DFT results

Compound & Space group & System & Method & Remark & Result \\
\hline
Cu3SiTe4 & I-42m & V_{Cu}^{0} center (site 2 of 2), 32-atom cell & DFT-r2SCAN & - & mean outward displacement of first-shell atoms from the defect site -0.103 Å; largest displacement magnitude among host-lattice atoms 0.107 Å \\
Cu4Pd4Mn & - & film with its surfaces parallel to the (110) planes, about 11 Å thick (on the ordered crystal's own axes), with Au for the outermost Cu & vdW-DF2 & - & DOS near EF (about ±0.2 eV) 0.418 states/eV per atom; electron spin polarization in an energy window around EF 1.72 %; largest local magnetic moment (spin contribution) 3.634 Bohr magnetons \\
Fe2NiPt & P4/mmm & - & MS1 & - & DOS near EF (about ±0.4 eV) 0.612 states/eV per atom; electron spin polarization in an energy window around EF -37.53 %; largest local magnetic moment (spin contribution) 2.928 Bohr magnetons \\
cadmium germanium phosphide chalcopyrite & - & Ta_{Ge} center, 1 in 8 & DFT-PBEsol & - & cell spin magnetic moment 1 Bohr magnetons; largest local magnetic moment (spin contribution) 0.369 Bohr magnetons \\
ZrCu7Al5 & Cm & Cd substituting for Al (next to 5 Al, 8 Cu and 1 Zr), 1 in 10 & r2SCAN+rVV10 & - & DOS near EF (about ±0.4 eV) 0.288 states/eV per atom \\
Y8Si3Te3Se & R-3m & Se_{Si}^{0} center, 30-atom cell & DFT-r2SCAN & - & DOS near EF (about ±0.4 eV) 0.390 states/eV per atom \\
Ni12Yb2As7 & P-6 & Co_{Ni} center (9-fold site), 8.33% Co & BEEF-vdW & - & DOS near EF (about ±0.4 eV) 0.622 states/eV per atom \\
InSc2Y3N6 & P2/m & C_{N} center (next to 2 Sc and 4 Y), 1 in 12 & DFT-HSE06 & doubtful & cell spin magnetic moment 0.250 Bohr magnetons; largest local magnetic moment (spin contribution) 0.069 Bohr magnetons \\
Ga2ZnAu2 & P63/mmc & - & DFT-HSE06 & - & DOS near EF (about ±0.4 eV) 0.320 states/eV per atom \\
CuIr2Ta & I4/mmm & Ta_{Cu}^{0} center, 32-atom cell, from the pure elements & MACE-MPA-0 (machine-learned potential) & - & formation enthalpy -0.85 eV \\
Ga3AgAu4Sr2 & C222 & Zn_{Ga} center (4-fold site), 1 in 9 & DFT-r2SCAN & - & DOS near EF (about ±0.4 eV) 0.389 states/eV per atom \\
La4SSe5 & Immm & - & DFT-r2SCAN & - & a-axis length 4.361 Å; b 8.117 Å; unit cell dimension c 17.81 Å \\
Pb2CsF5(100) surface & I4/mmm & 7.1 Å film & HSEsol & doubtful: the cell's symmetry or starting geometry may have kept it from a lower structure & electron affinity 1.93 eV \\
Ga8Te4Se3S & P1 & Bi_{Se} center (site 2 of 3), 1 in 6 & OFR2 & doubtful: it includes the strain energy of another functional's geometry & ΔE_sub 1.81 eV \\
Ni2RhIr(100) surface & I-4m2 & 3.6 Å film & r2SCAN+rVV10 & - & surface energy 3.00 J m-2 \\
AgSr2Ge2 & C2/m & - & DFT-PBEsol & - & bulk modulus K 42 GPa \\
Ga5AlIn2B2P10 & Cm & - & GFN1-xTB (tight binding) & doubtful: it includes the strain energy of another functional's geometry & mixing enthalpy with respect to R3m InGa3BP5 and R3m InAl3BP5 -7.083 meV per atom \\
Pd3Pt3GeSi2 & P3 & Pt_{Pd}^{0} center, 27-atom cell, from the pure elements & MACE-MPA-0 (machine-learned potential) & - & formation enthalpy 0.26 eV \\
Cu8P(100) surface & I4/mmm & 7.6 Å film & DFT-HSE06 & doubtful & work function φ 4.45 eV \\
ZnSnCdO3 & P21/m & - & DFT-PBEsol & without LO-TO splitting & maximum zone-center phonon frequency (no LO-TO splitting) 545 cm⁻¹ \\
PtFe8 & I4/mmm & - & DFT-HSE06 & - & calculated band-gap energy 0.00 eV \\
ScRhCoSi2 & I-4m2 & neutral Rh-on-Co antisite, 25-atom cell, from the pure elements & optB88-vdW & doubtful: it includes the strain energy of another functional's geometry & formation enthalpy -0.46 eV \\
Be4SO3 & Imma & - & DFT-r2SCAN & - & reciprocal of the direction-averaged inverse hole effective mass 0.821 m0; median optical transition energy 10.91 eV \\
Nb2CoRuAl & C2/c & - & PET-OMat-S (machine-learned potential) & - & aggregate shear-wave velocity VS 2.417 km/s; Debye temperature ΘD from the average sound velocity 325.3 K \\
W6PCl17 & Imm2 & neutral Cl vacancy (site 2 of 8), 24-atom cell & r2SCAN+D3(BJ) & - & cell spin magnetic moment 3 Bohr magnetons; largest local magnetic moment (spin contribution) 0.566 Bohr magnetons \\
Al3InAs2Sb2(11-20) surface & R3m & 10.6 Å film & DFT-r2SCAN & - & surface energy 0.62 J m-2 \\
PdCsCl3(010) surface & Ibam & 13.6 Å film & DFT-HSE06 & - & surface energy 0.12 J m-2 \\
CaBa2B2Se2S4 & P-1 & - & DFT-HSE06 & - & crystal density 3.690 g/cm^3; average nearest-neighbor distance 2.189 Å; a-axis length 6.704 Å; b 6.716 Å; unit cell dimension c 8.027 Å; average nearest-neighbor distance for sulfur atoms 1.802 Å \\
CoLa3(001) surface & Pnma & 9.7 Å film & DFT-r2SCAN & - & work function φ 2.39 eV \\
ZnNiBa2 & R3m & - & r2SCAN+rVV10 & - & calculated band-gap energy 0.00 eV \\
pseudo-hollandite Cr5TlS8 & - & V_{S}^{0} center (site 3 of 4), 28-atom cell, from the pure elements & DFT (LDA) & not the ground state; doubtful: it includes the strain energy of another functional's geometry & formation enthalpy 3.04 eV \\
RhMg2(110) surface & I4/mmm & 8.9 Å film & r2SCAN+rVV10 & doubtful: it includes the strain energy of another functional's geometry & surface energy 1.62 J m-2 \\